Computed values

monoclinic Ba2 Pb1 S1 Sr1 Te3 (space group Pm) by HSE (remark: doubtful: it includes the strain energy of another functional's geometry) -> ΔE_mix vs. P2/m Ba2SrPbTe4 and P2/m Ba2SrPbS4 21.30 meV per atom